Calculated properties

We ran r2SCAN on HSE06 geometries on Ir incorporated on the Hf sublattice in monoclinic hafnium oxide (charge -2, spin 1/2, about C1 symmetry, nucleus: Hf with 7 O at 2.04 to 2.30 Å, 3.59 Å from the atom with the most spin) (remark: hardly checked against measurements for such a metal; this charge is never the stable one; the isotropic part lacks core polarization) and found that its Hf-177 isotropic HFCC is 19.7 MHz and its axial part (A∥ − A_iso)/2 of the ¹⁷⁷Hf hyperfine tensor is 1.32 MHz.